Computed values

wurtzite zinc oxide, nearest-neighbor V<sub>Zn</sub>–Mg<sub>Zn</sub> pair, charge 0, spin 1, about C1 symmetry, nucleus: Zn with 4 O at 1.94 to 2.01 Å, 5.31 Å from the atom with the most spin | r2SCAN on HSE06 geometries | ⁶⁷Zn electric quadrupole coupling e²qQ/h 13.9 MHz | net spin within the atom's Voronoi cell 0.010 electrons
InGaZnO4 in P2/m, Al on Zn's site next to a vacancy of Zn, Ga and Zn ordered in rows, charge 0, spin 1/2, about C1 symmetry, nucleus: Zn with 4 O at 1.97 to 2.00 Å, 2.0 Å from the atom with the most spin | r2SCAN on HSE06 geometries (remark: this charge is never the stable one) | ⁶⁷Zn electric quadrupole coupling e²qQ/h 9.59 MHz | net spin within the atom's Voronoi cell 0.005 electrons